When O-site vacancy in an amorphous InGaZnO4 model cooled at 270 K/ps (168-atom cell, configuration 8, Fermi energy at the conduction band edge, ½O2 reference) is calculated with r2SCAN (remark: a learned potential made the glass; not checked against measurements; corrected for the glass's own relaxation), the lowest formation energy plus long-range migration barrier (charge +2) is 3.43 eV.
We ran r2SCAN on interstitial H in a non-crystalline In-Ga-Zn mixed oxide (In:Ga:Zn = 5:1:6 by moles of metal) (162-atom cell, configuration 3, Fermi energy at the conduction band edge, ½H2 reference) (remark: a learned potential made the glass; the activation energy is too high, to judge by measurements) and found that its lowest formation energy plus long-range migration barrier (charge +1) is -0.26 eV.
When interstitial H in amorphous In-Ga oxide (In:Ga = 1:2) (180-atom sample no. 6, Fermi level at the conduction band minimum, against ½H2) is calculated with r2SCAN (remark: a learned potential made the glass; the activation energy is too high, to judge by measurements), the lowest formation energy plus long-range migration barrier (charge +1) is 0.37 eV.
We ran HISS on H interstitial in amorphous In-Ga-O (In:Ga = 1:1) (180-atom cell, configuration 6, Fermi energy at the conduction band edge, ½H2 reference) (remark: a learned potential made the glass; the activation energy is too high, to judge by measurements) and found that its lowest formation energy plus long-range migration barrier (charge +1) is 0.79 eV.
When interstitial H in a non-crystalline In-Ga-Zn mixed oxide (In:Ga:Zn = 10:1:1 by moles of metal) (177-atom cell, configuration 3, Fermi energy at the conduction band edge, ½H2 reference) is calculated with HSE06 (relaxed in HSE06) (remark: a learned potential made the glass; the activation energy is too high, to judge by measurements), the lowest formation energy plus long-range migration barrier (charge +1) is -0.30 eV.
When interstitial H in a non-crystalline In-Ga-Zn mixed oxide (In:Ga:Zn = 3:2:1 by moles of metal) (174-atom cell, configuration 2, Fermi energy at the conduction band edge, ½H2 reference) is calculated with HISS (remark: a learned potential made the glass; the activation energy is too high, to judge by measurements), the lowest formation energy plus long-range migration barrier (charge +1) is 0.22 eV.
When H interstitial in amorphous In-Ga-O (In:Ga = 3:1) (mean over samples, E_F = E_CBM, vs. ½H2) is calculated with r2SCAN (remark: a learned potential made the glass; the activation energy is too high, to judge by measurements), the lowest formation energy plus long-range migration barrier (charge +1) is -0.17 eV.
We ran DD-PBE0 on V_O in amorphous In-Ga-Zn-O (In:Ga:Zn = 3:1:2 at. ratio) (168-atom cell, configuration 4, Fermi energy at the conduction band edge, ½O2 reference) (remark: a learned potential made the glass; not checked against measurements; corrected for the glass's own relaxation) and found that its lowest formation energy plus long-range migration barrier (charge +2) is 3.72 eV.
We ran r2SCAN on interstitial H in amorphous In-Ga-Zn oxide (In:Ga:Zn = 2:3:1) (mean over samples, Fermi level at the conduction band minimum, against ½H2) (remark: a learned potential made the glass; the activation energy is too high, to judge by measurements) and found that its lowest formation energy plus long-range migration barrier (charge +1) is 0.20 eV.
We ran r2SCAN on interstitial H in amorphous In-Ga-Zn oxide (In:Ga:Zn = 3:1:1) (168-atom sample no. 7, Fermi level at the conduction band minimum, against ½H2) (remark: a learned potential made the glass; the activation energy is too high, to judge by measurements) and found that its lowest formation energy plus long-range migration barrier (charge +1) is -0.28 eV.
When H interstitial in amorphous Ga-Zn-O (Ga:Zn = 1:2) (156-atom cell, configuration 3, Fermi energy at the conduction band edge, ½H2 reference) is calculated with HSE06 (remark: a learned potential made the glass; the activation energy is too high, to judge by measurements), the lowest formation energy plus long-range migration barrier (charge +1) is 0.74 eV.
When interstitial H in a non-crystalline In-Ga-Zn mixed oxide (In:Ga:Zn = 1:3:2 by moles of metal) (168-atom cell, configuration 3, Fermi energy at the conduction band edge, ½H2 reference) is calculated with r2SCAN (remark: a learned potential made the glass; the activation energy is too high, to judge by measurements), the lowest formation energy plus long-range migration barrier (charge +1) is 0.53 eV.